r2SCAN meta-GGA gives BaZn3Al3 (P21/m) a unscreened plasma energy of free electrons of 3.76 eV, a least unscreened plasma energy over polarisations of 2.95 eV, a lowest plasmon of 11.45 eV, a plasmonic quality −ε1/ε2 at 633 nm of 0.32, a sunlight absorbed by an opaque piece of 32 % and a daylight through a 10 nm film of 16 %.
r2SCAN meta-GGA predicts that DyMo6S8 (R-3) has a unscreened plasma energy of free electrons of 1.48 eV, a least unscreened plasma energy over polarisations of 1.00 eV, a lowest plasmon of 21.70 eV, a sunlight absorbed by an opaque piece of 60 %, a daylight through a 10 nm film of 25 % and a width of hyperbolic range of 0.00 eV.
r2SCAN meta-GGA predicts that monoclinic Y6PtAs2Se3 (C2/m, No. 12) has a unscreened plasma energy of free electrons of 2.51 eV, a least unscreened plasma energy over polarisations of 1.86 eV, a lowest plasmon of 15.94 eV, a sunlight absorbed by an opaque piece of 60 %, a daylight through a 10 nm film of 63 % and a width of hyperbolic range of 0.00 eV.
r2SCAN meta-GGA predicts that orthorhombic Y2ReB6 (Pbam, No. 55) has a unscreened plasma energy of free electrons of 2.33 eV, a least unscreened plasma energy over polarisations of 1.26 eV, a lowest plasmon of 18.97 eV, a sunlight absorbed by an opaque piece of 57 %, a daylight through a 10 nm film of 32 % and a width of hyperbolic range of 0.00 eV.
r2SCAN meta-GGA predicts that tetragonal Pd4AgAu5 (P4/mmm, No. 123) has a unscreened plasma energy of free electrons of 5.61 eV, a least unscreened plasma energy over polarisations of 5.36 eV, a plasmonic quality −ε1/ε2 at 633 nm of 0.61, a sunlight absorbed by an opaque piece of 34 %, a daylight through a 10 nm film of 30 % and a width of hyperbolic range of 0.00 eV.
r2SCAN meta-GGA predicts that tetragonal Ba2RhPt3Sn4 (P-4m2, No. 115) has a unscreened plasma energy of free electrons of 4.02 eV, a least unscreened plasma energy over polarisations of 2.50 eV, a lowest plasmon of 11.71 eV, a plasmonic quality −ε1/ε2 at 633 nm of 0.53, a sunlight absorbed by an opaque piece of 39 % and a daylight through a 10 nm film of 36 %.
r2SCAN meta-GGA predicts that Ta5Zn (P4/mmm) has a unscreened plasma energy of free electrons of 5.28 eV, a least unscreened plasma energy over polarisations of 3.37 eV, a lowest plasmon of 20.84 eV, a plasmonic quality −ε1/ε2 at 633 nm of 0.28, a sunlight absorbed by an opaque piece of 37 % and a daylight through a 10 nm film of 23 %.
r2SCAN meta-GGA predicts that orthorhombic HfTaCo (Ima2, No. 46) has a unscreened plasma energy of free electrons of 2.66 eV, a least unscreened plasma energy over polarisations of 2.30 eV, a lowest plasmon of 19.41 eV, a plasmonic quality −ε1/ε2 at 633 nm of 0.11, a sunlight absorbed by an opaque piece of 37 % and a daylight through a 10 nm film of 18 %.
r2SCAN meta-GGA gives tetragonal YRhIrGe2 (P4/nmm, No. 129) a unscreened plasma energy of free electrons of 4.18 eV, a least unscreened plasma energy over polarisations of 2.82 eV, a lowest plasmon of 18.58 eV, a plasmonic quality −ε1/ε2 at 633 nm of 0.05, a sunlight absorbed by an opaque piece of 44 % and a daylight through a 10 nm film of 31 %.
r2SCAN meta-GGA predicts that trigonal Ti4Nb3Pt2 (P-3m1, No. 164) has a unscreened plasma energy of free electrons of 3.41 eV, a least unscreened plasma energy over polarisations of 2.94 eV, a lowest plasmon of 13.96 eV, a plasmonic quality −ε1/ε2 at 633 nm of 0.32, a sunlight absorbed by an opaque piece of 33 % and a daylight through a 10 nm film of 12 %.
r2SCAN meta-GGA gives LaNiZn2 (Cmcm) a unscreened plasma energy of free electrons of 4.08 eV, a least unscreened plasma energy over polarisations of 3.09 eV, a lowest plasmon of 12.20 eV, a sunlight absorbed by an opaque piece of 41 %, a daylight through a 10 nm film of 19 % and a width of hyperbolic range of 0.00 eV.
r2SCAN meta-GGA gives hexagonal Fe3InSn5 (P6/mmm, No. 191) a unscreened plasma energy of free electrons of 4.29 eV, a least unscreened plasma energy over polarisations of 4.11 eV, a lowest plasmon of 13.96 eV, a plasmonic quality −ε1/ε2 at 633 nm of 0.12, a sunlight absorbed by an opaque piece of 35 % and a daylight through a 10 nm film of 15 %.
r2SCAN meta-GGA predicts that monoclinic CaCuAu (C2/m, No. 12) has a unscreened plasma energy of free electrons of 4.94 eV, a least unscreened plasma energy over polarisations of 4.43 eV, a lowest plasmon of 8.42 eV, a plasmonic quality −ε1/ε2 at 633 nm of 0.25, a sunlight absorbed by an opaque piece of 37 % and a daylight through a 10 nm film of 29 %.
r2SCAN meta-GGA gives tetragonal Pd7InBi2Te2 (I4/mmm, No. 139) a unscreened plasma energy of free electrons of 4.61 eV, a least unscreened plasma energy over polarisations of 2.57 eV, a lowest plasmon of 12.96 eV, a plasmonic quality −ε1/ε2 at 633 nm of 0.75, a sunlight absorbed by an opaque piece of 32 % and a daylight through a 10 nm film of 29 %.
r2SCAN meta-GGA gives tetragonal BaZn2Al2 (I4/mmm, No. 139) a unscreened plasma energy of free electrons of 5.37 eV, a least unscreened plasma energy over polarisations of 4.47 eV, a lowest plasmon of 11.24 eV, a plasmonic quality −ε1/ε2 at 633 nm of 0.05, a sunlight absorbed by an opaque piece of 40 % and a daylight through a 10 nm film of 21 %.
r2SCAN meta-GGA gives CaRh4B (P6/mmm) a unscreened plasma energy of free electrons of 4.12 eV, a least unscreened plasma energy over polarisations of 3.93 eV, a plasmonic quality −ε1/ε2 at 633 nm of 0.43, a sunlight absorbed by an opaque piece of 34 %, a daylight through a 10 nm film of 20 % and a width of hyperbolic range of 0.00 eV.
r2SCAN meta-GGA gives tetragonal Li2Mg2PdAuGa2 (P-4m2, No. 115) a unscreened plasma energy of free electrons of 7.25 eV, a least unscreened plasma energy over polarisations of 7.02 eV, a lowest plasmon of 2.44 eV, a width of clear window above plasmon of 0.00 eV, a plasmonic quality −ε1/ε2 at 633 nm of 3.8 and a sunlight absorbed by an opaque piece of 24 %.
r2SCAN meta-GGA gives orthorhombic Y6Ag5In (Cmmm, No. 65) a unscreened plasma energy of free electrons of 3.32 eV, a least unscreened plasma energy over polarisations of 3.14 eV, a lowest plasmon of 11.33 eV, a plasmonic quality −ε1/ε2 at 633 nm of 0.22, a sunlight absorbed by an opaque piece of 43 % and a daylight through a 10 nm film of 44 %.
r2SCAN meta-GGA predicts that tetragonal Sc5Mg2Ir2Pd (P4/mbm, No. 127) has a unscreened plasma energy of free electrons of 2.63 eV, a least unscreened plasma energy over polarisations of 2.00 eV, a lowest plasmon of 12.26 eV, a plasmonic quality −ε1/ε2 at 633 nm of 0.33, a sunlight absorbed by an opaque piece of 42 % and a daylight through a 10 nm film of 32 %.
r2SCAN meta-GGA predicts that tetragonal ZrAsP (P4/nmm, No. 129) has a unscreened plasma energy of free electrons of 4.99 eV, a least unscreened plasma energy over polarisations of 2.11 eV, a lowest plasmon of 19.24 eV, a sunlight absorbed by an opaque piece of 45 %, a daylight through a 10 nm film of 17 % and a width of hyperbolic range of 0.12 eV.
r2SCAN meta-GGA gives orthorhombic Sc5Ir6Zn (Immm, No. 71) a unscreened plasma energy of free electrons of 4.99 eV, a least unscreened plasma energy over polarisations of 4.85 eV, a lowest plasmon of 13.12 eV, a plasmonic quality −ε1/ε2 at 633 nm of 0.49, a sunlight absorbed by an opaque piece of 39 % and a daylight through a 10 nm film of 36 %.
r2SCAN meta-GGA predicts that monoclinic Ca2MgScSe4 (P2/m, No. 10) has a unscreened plasma energy of free electrons of 2.89 eV, a least unscreened plasma energy over polarisations of 2.63 eV, a lowest plasmon of 1.28 eV, a width of clear window above plasmon of 0.11 eV, a sunlight absorbed by an opaque piece of 75 % and a daylight through a 10 nm film of 88 %.
r2SCAN meta-GGA gives hexagonal Y3Ru2 (P6_3/m, No. 176) a unscreened plasma energy of free electrons of 2.52 eV, a least unscreened plasma energy over polarisations of 1.42 eV, a lowest plasmon of 11.63 eV, a sunlight absorbed by an opaque piece of 42 %, a daylight through a 10 nm film of 21 % and a width of hyperbolic range of 0.00 eV.
r2SCAN meta-GGA predicts that monoclinic Pd5Sb (C2/m, No. 12) has a unscreened plasma energy of free electrons of 4.85 eV, a least unscreened plasma energy over polarisations of 4.42 eV, a plasmonic quality −ε1/ε2 at 633 nm of 0.48, a sunlight absorbed by an opaque piece of 33 %, a daylight through a 10 nm film of 24 % and a width of hyperbolic range of 0.00 eV.